{"compound": "cubic iridium", "space_group": "Fm-3m", "system": "Co impurity on the (111) surface, hcp-site cobalt adatoms on the 12.5 Å wide terraces of non-reconstructed vicinal (332), spaced 8.1 Å apart parallel to the close-packed B step with triangular microfacets", "method": "RPBE on rescaled PBEsol geometries", "local magnetic moment on Co [μ_B]": 1.9}
{"compound": "B4 zinc(II) oxide", "system": "sulfur at the oxygen position, charge +1, spin 1/2, about C1 symmetry, nucleus: O with 4 Zn at 1.96 to 1.98 Å, 3.24 Å from the atom with the most spin", "method": "r2SCAN on HSE06 geometries", "remark": "this charge is never the stable one; not fully relaxed; probably depends on the cell's size; sensitive to the k-mesh; rough, as it's sensitive to the k-mesh; in a test radical the isotropic part was over 25% off the all-electron value", "a_iso(¹⁷O) [MHz]": -2.38, "anisotropic part b of the ¹⁷O hyperfine interaction (A∥ = a_iso + 2b) [MHz]": -3.33}